Calculated properties

formula; space group; system; theory; remark; result; measured
Ti2TaNbN4; I4/mmm; (100) surface, 10.8 Å film; r2SCAN+SOC; -; surface formation energy 1.35 J/m²; -
Hf5NbFe4; P4/mmm; -; TM; -; calculated electronic band gap 0.00 eV; -
Cd2Zn3STe4; R3m; (11-20) surface, 4.3 Å film; HISS; -; calculated electronic band gap 3.45 eV; -
BaInTeO6; P312; (11-20) slab, 8.2 Å film; MS0; -; WF 7.12 eV; -
ScCrS3; R-3; -; mBEEF; -; maximum local spin moment 3.038 Bohr magnetons; -
KInSbH; R3m; neutral Sb vacancy, 52-atom cell, from the pure elements; MACE-MPA-0+D3(BJ) (machine-learned potential); -; formation enthalpy 1.78 eV; -
CdSiPAs; Cc; -; DFT (r2SCAN); -; formation energy per atom -0.25 eV per atom; -
HfZr5RuS; P1; -; hybrid DFT (HSE06); doubtful: it includes the strain energy of another functional's geometry; alloy formation enthalpy from the P-1 parent compounds Zr6RuS and Hf6RuS -5.572 meV per atom; -
FeCoNi2; P-3m1; (10-10) slab, 4.3 Å film; DFT (r2SCAN); -; "electronic density of states near the Fermi level (within about 0.2 eV) 1.005 states/eV per atom; spin polarization P close to the Fermi level -69.53 %; maximum local spin moment 2.957 Bohr magnetons"; -
CaPbTe2; P4/mmm; -; MACE-MPA-0 (machine-learned potential); -; bulk elastic modulus 37 GPa; -
brookite TiO2; Pbca; (010) slab, 9.2 Å film; DFT (r2SCAN); -; E_vac − E_VBM 8.25 eV; TiO2 (anatase, I41/amd): ionisation energy = 7.3 eV (valence band maximum relative to vacuum)
FeCoPt2; I4/mmm; -; EAM (force field); without LO-TO splitting; highest phonon wavenumber at q = 0 (without LO–TO splitting) 240 cm-1; -
LuSc3In2F14; Imm2; -; SevenNet-0 (machine-learned potential); -; "isotropic shear modulus μ (Hill approximation) 33.08 GPa; Young's modulus E in the Hill approximation 85.98 GPa; max. Γ phonon freq. (computed cell) 544.3 cm-1; alloy formation enthalpy from the Cmmm parent compounds Sc2InF7 and Lu2InF7 0.536 meV per atom; ν (Hill average) 0.299; longitudinal sound velocity vl (polycrystalline) 5.157 km/s"; -
USiS; P4/nmm; (100) slab, 5.6 Å film; DFT (r2SCAN); doubtful; WF 3.75 eV; -
NaO; Immm; (100) slab, 12.5 Å film; MGGAC; -; E_vac − E_CBM 0.93 eV; -
CrAl; Imma; (110) slab, 8.6 Å film; DFT (LDA); doubtful; WF 4.19 eV; -
Ta3CrSe8; P-6m2; neutral helium interstitial (He_i), 36-atom cell; rMS-RPBEl; not the ground state; "electronic density of states near the Fermi level (within about 0.4 eV) 0.554 states/eV per atom; spin polarization P close to the Fermi level 10.99 %; total magnetization of the cell 9.354 Bohr magnetons; maximum local spin moment 2.637 Bohr magnetons"; -
HfTi2Si2; P4/mbm; (100) surface, 10.3 Å film; r2SCAN+SOC; -; surface formation energy 2.53 J/m²; -
LaRh4Sn6; I-42m; (001) slab, 9.6 Å film; r2SCAN+SOC; -; electronic density of states near the Fermi level (within about 0.2 eV) 0.489 states/eV per atom; -
KH8N3; C2221; carbon on the nitrogen site (C_N) (3-fold site), 1 in 18; DFT (r2SCAN); -; total magnetization of the cell 1 Bohr magnetons; -
SiO2; Cmc21; nitrogen on the oxygen site (N_O) (site 2 of 5), 1 in 16; vdW-DF-C09; doubtful: it includes the strain energy of another functional's geometry; ΔE_sub 4.81 eV; -
Y2VIr3; R-3m; tantalum on the vanadium site (Ta_V), 1 in 4; DFT (r2SCAN); -; ΔE_sub -0.18 eV; -
Y3Pt2AgIn3; P-62m; (10-10) slab, 20.0 Å film; WC; doubtful; electronic density of states near the Fermi level (within about 0.2 eV) 0.593 states/eV per atom; -
A15 V3Ir; Pm-3n; -; LAK; -; electronic density of states near the Fermi level (within about 0.4 eV) 0.647 states/eV per atom; -
Ta2RuAl3; P63/mmc; (10-10) slab, 8.8 Å film; HSEsol+SOC; -; electronic density of states near the Fermi level (within about 0.2 eV) 0.444 states/eV per atom; -
Mg5Sb; Cmmm; (100) slab, 4.4 Å film; PBEsol+D3(BJ); -; electronic density of states near the Fermi level (within about 0.2 eV) 0.550 states/eV per atom; -
Zn6S5Se; C2; (100) slab, 17.2 Å film; hybrid DFT (HSE06); -; surface formation energy 0.47 J/m²; -
MgS; P42/mnm; (101) surface, 10.5 Å film; hybrid DFT (HSE06); -; E_vac − E_CBM 2.80 eV; -
V2CrMn; Fm-3m; neutral vanadium-on-chromium antisite, 32-atom cell; DFT (r2SCAN); -; electronic density of states near the Fermi level (within about 0.4 eV) 0.659 states/eV per atom; -
Sr2ScBiO6; R-3; (11-20) slab, 11.6 Å film; HSEsol; -; calculated electronic band gap 2.86 eV; -
SrPtSb; P-6m2; (11-20) surface, 6.8 Å film; hybrid DFT (HSE06); doubtful: it includes the strain energy of another functional's geometry; surface formation energy 0.95 J/m²; -
Rh4Pt5Zn; P4/mmm; (110) slab, 7.7 Å film; hybrid DFT (HSE06); -; electronic density of states near the Fermi level (within about 0.2 eV) 0.846 states/eV per atom; -